Im-3m Fe(110) on Fm-3m NiSi2(111) was studied in r²SCAN+rVV10, where its work of separation W_sep equals 3.50 J/m2, its minimum interfacial distance equals 2.26 angstrom and its interfacial contact potential equals 0.350 eV.

tetragonal MoB(001) grown on rhombohedral Bi(0001) was studied in r²SCAN+rVV10, where its work of separation W_sep equals 1.03 J/m2, its minimum interfacial distance equals 2.46 angstrom and its interfacial contact potential equals 0.550 eV.